Simulation summary

In2AlAs3 (space group I-4m2)
functional: r2SCAN
C33: 92.61 GPa
C44: 43.55 GPa
isotropic Poisson ratio (VRH): 0.277
hardness (Vickers, empirical estimate): 5.059 GPa
speed of sound (longitudinal, polycrystalline): 4.642 km/s
polycrystalline transverse sound velocity: 2.579 km/s

SnGe5N8 (space group Pm), [001]–[010] shear strain: +5.4%
functional: B3LYP
calculated energy band gap: 3.41 eV